Computed values

## TiAg₂BaTe₄ [Cmm2], at 4 GPa
PBE results
effective mass of electrons: 0.61 m_e

## GeSi2N4 [P21/m], -1% uniaxial strain along [010]
PBEsol results
effective mass of electrons: 0.43 m_e

## Sb2SeTe2, sheet, +2.25% biaxial strain in its plane
LDA results
effective mass of electrons: 0.10 m_e

## InAl3P2As2 [Pmm2]
mBJ results
effective mass of electrons: 0.33 m_e

## NbTaY₃La₃O₁₄ [P1]
PBEsol results
remark: doubtful
effective mass of electrons: 1.61 m_e

## LiPF₆ [R3̄]
PBEsol results
effective mass of electrons: 0.84 m_e

## Zn₅MgO₆ [P3m1]
PBE results
effective mass of electrons: 0.18 m_e

## CuLiFBr [R3m]
PBE results
effective mass of electrons: 0.36 m_e

## Sn₃SrBa₂O₉ [P4/mmm]
PBEsol results
effective mass of electrons: 0.17 m_e

## SnZnBr₆, nanosheet, +1% biaxial strain in its plane
PBEsol results
remark: doubtful
effective mass of electrons: 1.00 m_e

## Al₄GaInN₆ [Cm], -2.25% uniaxial strain along [010], other dimensions held
PBEsol results
effective mass of electrons: 0.26 m_e

## PbSi4C5 [P3m1]
PBE+D3(BJ) results
effective mass of electrons: 0.55 m_e

## paraelectric NbLiO₃ [R3̄c], at 16 GPa
PBE results
effective mass of electrons: 0.61 m_e

## Al3P2As [Imm2]
PBE+D3 results
remark: doubtful
effective mass of electrons: 0.32 m_e

## MoWO₆ [P2₁/m], +2% biaxial strain in the (001) plane
r2SCAN+rVV10 results
effective mass of electrons: 0.83 m_e

## AlGaBN₃ [P3m1]
LAK results
effective mass of electrons: 0.36 m_e